monoclinic Nb$_6$C$_5$, crystal structure from r2SCAN, cell edges c, a, b in order of increasing length | LAK + Boltzmann transport with a constant mean free path (remark: not checked against measurements) | Δρ$_⊥$/ρ$_0$ (orbital, averaged over three axes, Bλ = 100 T·nm): 2.2 % | Δρ$_⊥$/ρ$_0$ (orbital, averaged over three axes, Bλ = 1000 T·nm): 71 % | longitudinal orbital magnetoresistance Δρ/ρ at Bℓ = 100 T nm, averaged over three axes: 0.98 % | longitudinal orbital magnetoresistance Δρ/ρ at Bℓ = 1000 T nm, averaged over three axes: 20 %
amorphous InGaZnO$_4$ with a low mass density of 5.24 g cm⁻³, Zn atom (bonded to 4 O at 1.88 to 2.43 Å), quenched sample no. 3, free of defects | r2SCAN meta-GGA (remark: such values missed their lab check; a learned potential made the glass) | nuclear quadrupole coupling constant C_Q of ⁶⁷Zn: 41.4 MHz | quadrupole asymmetry parameter η: 0.41